DFT (LDA) predicts that RbNa2Bi (Fm-3m) (remark: doubtful: it includes the strain energy of another functional's geometry) has a formation energy of -0.42 eV/atom.
DFT-HSE06 predicts that the (11-20) surface of Mg2CdHgTe4 (P3m1) (9.2 Å film) has a mean distance to the nearest neighbour of 2.758 Å, a distance between the film's outermost nuclei of 7.398 Å and a shortest distance between two atoms of 2.714 Å.
optPBE-vdW predicts that a sheet of W2SeTe3 (remark: doubtful) has an ionization potential of 4.87 eV.
DFT-r2SCAN predicts that the titanium manganese oxide Ti3MnO8 (Cm) has a volume of 11.6 Å³/atom.
r2SCAN+SOC predicts that the titanium antimonide Ti5Sb (Cmmm) has a density of states within about 0.2 eV of the Fermi level of 1.074 states/eV per atom.
DFT-r2SCAN predicts that a P_Se center in AlAg2BSe4 (I-4) (substitution level 1/16) has a calculated widest gap near the Fermi level of 1.677 eV and a calculated gap between filled and empty levels of 0.000 eV.
AM05 predicts that the (110) surface of Mg4ScZn5 (P4/mmm) (6.9 Å film) (remark: doubtful: it includes the strain energy of another functional's geometry) has a surface energy of 1.16 J/m2.
DFT-HSE06 gives a Te_P center in nickel indium phosphide Ni8In2P (P4/mmm) (substitution level 1/4) a density of states within about 0.4 eV of the Fermi level of 0.393 states/eV per atom.
rev-vdW-DF2 predicts that the bismuth indium gallium selenide Bi2In2Ga2Se9 (C2/m) has a volume of 25.7 Å³/atom.
DFT-PBEsol gives the zirconium gold nitride Zr3AuN (Pm-3m) a density of states within about 0.4 eV of the Fermi level of 0.695 states/eV per atom, a shear modulus (Hill average) of 78.13 GPa, a Young's modulus (Hill average) of 203.8 GPa, an elastic constant C11 of 322.2 GPa, an elastic constant C12 of 99.05 GPa and an elastic constant C44 of 61.35 GPa.
DFT (LDA) predicts that the Mg-Sn compound Mg4Sn3 (Immm) has a calculated band gap of 0.00 eV.
DFT-r2SCAN predicts that a neutral V_Fe center in lanthanum iron cobalt boride LaFeCoB2 (I-4m2) (25 atoms/cell) has a density of states within about 0.4 eV of the Fermi level of 0.565 states/eV per atom.
PET-OMat-S (machine-learned potential) predicts that a neutral V_Cu center (site 2 of 3) in Ca-Y-Cu compound Ca2YCu9 (C2/m) (relative to the pure elements, supercell of 36 atoms) has a formation energy of 0.94 eV.
PET-OMat-S (machine-learned potential) gives Pd2Ni2AsP (P4mm) a volume of 13.7 Å³/atom.
SOGGA11 gives a Ge_In center (site 1 of 2) in Zr-Ag-In compound Zr5AgIn4 (P4/mmm) (substitution level 1/16) (remark: doubtful: it includes the strain energy of another functional's geometry) a substitution energy of -0.27 eV.
DFT-PBEsol gives Cs2KHSe2O8 (C2/m) an electron effective mass of 0.57 m_e.